r2SCAN+SOC run on double perovskite Ba₂CoReO₆ finished: μ_orb of Co (spins ∥ [1 1̄ 1]) = 0.118 Bohr magnetons, μ_orb of Re (spins ∥ [1 1̄ 1]) = -0.089 Bohr magnetons, μ_orb of Co (spins ∥ [110]) = 0.126 Bohr magnetons, μ_orb of Re (spins ∥ [110]) = -0.104 Bohr magnetons
r2SCAN+rVV10 run on Ni₃Se₄ in R3̄m, rhombohedral finished: volume-normalized absorption cross section of a small nanosphere in water (400–700 nm) = 24 μm²/μm³, volume-normalized absorption cross section of a small nanosphere in water (700–1350 nm) = 3.8 μm²/μm³
r²SCAN run on Zr₂Ru in I4/mmm, tetragonal finished: DOS(EF) = 0.91 per eV per atom
r²SCAN run on CeOs₂Si₂ in I4/mmm, tetragonal finished: B0 = 154 GPa